DFT results

Ti2NbSe6 (C2/m) / r2SCAN+rVV10 (remark: metallic, and in good metals electrons carry most of the heat) / B/G: 1.98 / longitudinal elastic wave velocity (v_l): 3.41 km/s / transverse speed of sound: 1.87 km/s / mean sound speed: 2.09 km/s / characteristic Debye temperature Θ: 220 K / theoretical minimum κ_L: 0.50 W m⁻¹ K⁻¹
ZrCoGe (P4/nmm) / DFT (r2SCAN) / shear elastic modulus: 70.3 GPa / Young modulus: 179 GPa / lateral contraction ratio ν: 0.27 / theoretical density: 7.73 g cm⁻³ / bulk modulus −V(∂P/∂V): 126 GPa / universal anisotropy index A^U: 0.65
Ag2HgMnCl6 (R3) / hybrid DFT (HSE06) / calculated direct gap E_g^dir: 2.54 eV / calculated energy gap including spin-orbit interaction: 2.46 eV
C3H9AsN6O4 (P-1) / r2SCAN+rVV10 / B/G: 2.59 / longitudinal elastic wave velocity (v_l): 4.16 km/s / transverse speed of sound: 2.10 km/s / mean sound speed: 2.35 km/s / characteristic Debye temperature Θ: 332 K / theoretical minimum κ_L: 1.0 W m⁻¹ K⁻¹